Calculated properties

[PBEsol+DMFT] CdMn3Se2Te2 [R3m, no. 160], external pressure of 0.5 GPa (remark: not the ground state): largest local d moment surviving at long times in the paramagnet = 4.462 μ_B, highest instantaneous on-site magnetic moment of the d electrons = 4.508 μ_B